First-principles data

Q: What does HSE06 give for the v_{Sc} defect in thortveitite-type Sc2Si2O7?
A: The (2−/3−) CTL above the VBM is 2.14 eV and the (2−/3−) CTL below the CBM is 4.25 eV.